* Zn+W co-substituted ZrO2 with the tetragonal P42/nmc structure (cation-site fractions: 6.25% Zn, 6.25% W), fully relaxed Zr28Zn2W2O64 supercell, one special quasi-random structure: r2SCAN+rVV10 (remark: the tetragonal cell is distorted, and is tetragonal only on average) crystal density 6.280 g/cc, effective frequency of the polar lattice vibrations 199 cm⁻¹
* NiAl (space group Pm-3m), randomly placed Pd atoms on Ni sites, 25.0 per 100 lattice sites, or 50% of the Ni sites: GGA-PBEsol smallest nearest-neighbour separation between nickel atoms 2.84 Å, d_min(Ni–Pd) 2.85 Å, d_min(Ni–Al) 2.42 Å, smallest nearest-neighbour separation between palladium atoms 2.87 Å, d_min(Pd–Al) 2.51 Å, smallest nearest-neighbour separation between aluminum atoms 2.68 Å